With r2SCAN on r2SCAN+rVV10 geometries, we obtain for a C atom (in C9H22N3, which has no bond to the surface; bonded to 3 H and N; one of 2 alike) of reacted N,N'-diisopropyl-N'',N''-dimethylguanidine (turned into C9H22N3 (with H from the slab, with no bond to the surface)) on low-cristobalite SiO2 (101) facet terminated by single silanols at 4.9/nm² (adsorption density 0.61 nm⁻²) (remark: other products may be lower) a Bader charge of C (ground state) of 0.37 e, a Bader charge of C (with the core hole, counting its charge) of -0.77 e, an adsorbate's gain of Bader electrons with the core hole (which overstates the charge transfer) of 0.06 and a range of the initial-state C 1s shifts over the like atoms (highest less lowest) of 0.06 eV.
With r2SCAN on r2SCAN+rVV10 geometries, we obtain for a C atom (in C5H7O2; bonded to O and 2 C; one of 2 alike) of reacted acetylacetone (enol) (split into C5H7O2 (on Hf) and H (on O)) on pristine (-111) facet of m-HfO2 (adsorption density 0.76 nm⁻²) (remark: other products may be lower) a Bader charge of C (ground state) of 0.75 e and a range of the initial-state C 1s shifts over the like atoms (highest less lowest) of 0.09 eV.
With r2SCAN on r2SCAN+rVV10 geometries, we obtain for a C atom (in CH3S; bonded to 3 H and S) of reacted MeSH (split into CH3S (on W) and H (on W)) on adsorbate-free W(110) (adsorption density 0.88 nm⁻²) (remark: other products may be lower) a Bader charge of C (ground state) of -0.16 e, a Bader charge of C (with the core hole, counting its charge) of -1.09 e and an adsorbate's gain of Bader electrons with the core hole (which overstates the charge transfer) of 0.74.
With r2SCAN on r2SCAN+rVV10 geometries, we obtain for a C atom (bonded to H, O and 2 C) of intact adsorbed iPrOH on bare, unpassivated (0001) surface of the α polymorph of Al2O3 (adsorption density 0.73 nm⁻²) a Bader charge of C (ground state) of 0.43 e, a Bader charge of C (with the core hole, counting its charge) of -0.61 e and an adsorbate's gain of Bader electrons with the core hole (which overstates the charge transfer) of 0.11.
Calculations on a C atom (bonded to H and 2 C, and to Ru of the surface) of intact adsorbed Pt(MeCp)Me3 on Ru(0001)-(2×2) with 0.25 ML of O in hcp sites (adsorption density 0.99 nm⁻²) with r2SCAN on r2SCAN+rVV10 geometries (remark: partly dissociated, with a bond stretched by over 18%) yield a Bader charge of C (ground state) of -0.20 e, a Bader charge of C (with the core hole, counting its charge) of -1.16 e and an adsorbate's gain of Bader electrons with the core hole (which overstates the charge transfer) of 0.74.
With r2SCAN on r2SCAN+rVV10 geometries, we obtain for a C atom (bonded to F, and to 3 Ir of the surface) of intact adsorbed CF on bare Ir(111) (coverage 0.98 per nm²) a Bader charge of C (ground state) of 0.33 e, a Bader charge of C (with the core hole, counting its charge) of -0.23 e and an adsorbate's gain of Bader electrons with the core hole (which overstates the charge transfer) of 1.27.
With r2SCAN meta-GGA, we obtain for As on Si's site next to a vacancy of C in 4H-SiC in P63mc (4H polytype, charge +1, on the C site with 4 Si at 1.88 to 1.90 Å and the Si site with 4 C at 1.89 to 1.90 Å, atom: C with 3 Si at 1.86 to 1.88 Å and 1 As at 1.97 Å, 2.0 Å from the defect) (remark: the vacancy's electrons may be shared out unevenly) a Bader charge of C (ground state) of -2.30 e and a change in the Bader charge of C (from the perfect crystal) of 0.43 e.
Calculations on a C atom (bonded to 3 H and C; C-C 1.54 Å; the lower in binding energy of 2 such; one of 3 alike) of gaseous 2,2,6,6-tetramethyl-3,5-heptanedione (enol) (Hthd) (isolated molecule) with r2SCAN on r2SCAN+rVV10 geometries yield a Bader charge of C (ground state) of -0.01 e, a Bader charge of C (with the core hole, counting its charge) of -1.12 e and a range of the initial-state C 1s shifts over the like atoms (highest less lowest) of 0.09 eV.
With r2SCAN on r2SCAN+rVV10 geometries, we obtain for a C atom (bonded to 3 H and Ga; one of 2 alike) of intact adsorbed GaMe3 on clean AlN(10-10) slab (adsorption density 1.08 nm⁻²) (remark: partly dissociated, with a bond stretched by over 18%; at best metastable, as a reacted form is lower) a Bader charge of C (ground state) of -0.34 e, a Bader charge of C (with the core hole, counting its charge) of -1.21 e and an adsorbate's gain of Bader electrons with the core hole (which overstates the charge transfer) of 0.15.
With r2SCAN on r2SCAN+rVV10 geometries, we obtain for a C atom (in C2H6N; bonded to 3 H and N; one of 2 alike) of the adsorbed product of the step Hf(NMe2)4 → Hf(NMe2)3* + NMe2* on bare Mo(110) (coverage 0.89 per nm²) (remark: the product may have lower forms) a Bader charge of C (ground state) of 0.37 e, a Bader charge of C (with the core hole, counting its charge) of -0.79 e, an adsorbate's gain of Bader electrons with the core hole (which overstates the charge transfer) of 0.60 and a range of the initial-state C 1s shifts over the like atoms (highest less lowest) of 0.28 eV.
Calculations on a C atom (bonded to 3 H and Si; one of 3 alike) of intact adsorbed SiMe3(NMe2) on clean TiN(100) slab (adsorption density 0.86 nm⁻²) with r2SCAN on r2SCAN+rVV10 geometries (remark: the hole is probably overscreened in this small cell) yield a Bader charge of C (with the core hole, counting its charge) of -1.50 e and an adsorbate's gain of Bader electrons with the core hole (which overstates the charge transfer) of 0.56.
With r2SCAN on r2SCAN+rVV10 geometries, we obtain for a C atom (bonded to O and Mo; C-O 1.14 Å, C-Mo 2.07 Å; one of 3 alike) of intact adsorbed Mo(CO)6 on bare Si(100), with buckled dimers (p(2×2)) (coverage 0.85 per nm²) (remark: at best metastable, as a reacted form is lower; less sure, as electrons probably drifted into a level that the hole pulls down) a Bader charge of C (with the core hole, counting its charge) of 0.40 e and an adsorbate's gain of Bader electrons with the core hole (which overstates the charge transfer) of 0.25.
With r2SCAN on r2SCAN+rVV10 geometries, we obtain for a C atom (in CHO2; bonded to H and 2 O) of reacted HCOOH (split into CHO2 (on Mg) and H (on O)) on clean MgO(100) slab (adsorption density 0.71 nm⁻²) (remark: other products may be lower) a Bader charge of C (ground state) of 1.69 e.
Calculations on a C atom (bonded to 2 H, C and S) of gaseous ethanethiol (EtSH) (isolated molecule) with r2SCAN on r2SCAN+rVV10 geometries yield a Bader charge of C (ground state) of -0.09 e and a Bader charge of C (with the core hole, counting its charge) of -1.10 e.
With r2SCAN on r2SCAN+rVV10 geometries, we obtain for a C atom (in C2H6Si; bonded to 3 H and Si; one of 2 alike) of reacted SiMe3Cl (split into C2H6Si (on Co), CH3 (on Co) and Cl (on Co)) on bare Co(0001) (coverage 1.19 per nm²) (remark: other products may be lower) a Bader charge of C (ground state) of -0.74 e, a Bader charge of C (with the core hole, counting its charge) of -1.36 e, an adsorbate's gain of Bader electrons with the core hole (which overstates the charge transfer) of 0.83 and a range of the initial-state C 1s shifts over the like atoms (highest less lowest) of 0.17 eV.
Calculations on a C atom (in CH3Ga; bonded to 3 H and Ga) of reacted GaMe3 (split into CH3Ga (on Rh) and 2 × CH3 (on Rh)) on adsorbate-free Rh(111) (adsorption density 1.01 nm⁻²) with r2SCAN on r2SCAN+rVV10 geometries (remark: other products may be lower) yield a Bader charge of C (ground state) of -0.34 e, a Bader charge of C (with the core hole, counting its charge) of -1.21 e and an adsorbate's gain of Bader electrons with the core hole (which overstates the charge transfer) of 0.81.